Calculated properties

- trigonal Cd3Be3SSe5 (#156): DFT-PBE density 4.846 g/cm³, mean distance to the nearest neighbour 2.345 Å, lattice constant a 3.950 Å, lattice constant c 20.07 Å, mean distance from the Be site to its 4 nearest neighbours 2.330 Å
- hexagonal MoC2 (#180): DFT (LDA) formation energy 1.17 eV per atom
- tetragonal Li3Ge2 (#127): MS2 (remark: doubtful: it includes the strain energy of another functional's geometry) formation energy -0.24 eV per atom
- trigonal RuNbN (#156): MACE-MPA-0 (machine-learned potential) (remark: doubtful: it relaxed to a cell whose proportions differ from the given one's by over 8%) lowest optical phonon at the zone centre (negative if imaginary) 58.77 cm⁻¹
- Al7P4As3 (R3m), R3m order with 14% unlike pairs: DFT (LDA) (remark: doubtful: it includes the strain energy of another functional's geometry) formation energy -0.55 eV per atom
- trigonal ScInAl2N4 (#156), -0.75% biaxial strain in the (11-20) plane: hybrid DFT (HSE06) calculated smallest direct gap 2.743 eV
- hexagonal NiNbS4 (#187), +1.2% biaxial strain in the (0001) plane: r2SCAN+rVV10 volume 18.7 Å³ per atom
- monoclinic ordered Sn0.25Ge0.75S (#12), -3% biaxial strain in the (001) plane: DFT-PBEsol energy relative to the unstrained cell 13.31 meV/atom, mean in-plane stress, positive in tension -3.142 GPa
- monoclinic SnSi5Ge5C (#6), +1% uniaxial strain along [100]: DFT-PBEsol density of states within about 0.4 eV of the Fermi level 0.123 states/eV per atom, energy relative to the unstrained cell 0.703 meV/atom, uniaxial stress, positive in tension 1.056 GPa
- orthorhombic Bi2RuTiO6 (#25): PET-OMat-S (machine-learned potential) volume 13.2 Å³ per atom
- triclinic Sn3SeO6 (#2), -1.6% biaxial strain in the (001) plane: rev-vdW-DF2 lattice constant a 5.527 Å, lattice constant b 7.119 Å, lattice constant c 8.423 Å, density 5.455 g/cm³, mean distance to the nearest neighbour 1.935 Å, shortest distance from Sn to its first shell of neighbours 2.158 Å
- Cd2Mg2S3Te (P3m1): optB88-vdW calculated smallest direct gap 0.341 eV